Simulation summary

1. reaction Ru(cymene)(chd)* → Ru(chd)* + cymene* on Ru(10-15) precovered with 5.9 CO per nm², 1.69 nm² cell, chd: 1,3-cyclohexadiene, cymene: p-cymene: rev-vdW-DF2 (remark: this method missed its lab check on clean surfaces' barriers; the barrier may be too high, as the path starts above the reactants' lowest state; any barrier to entering the layer is left out; only an estimate, as no saddle converged) ETS relative to the gas-phase reactant -2.80 eV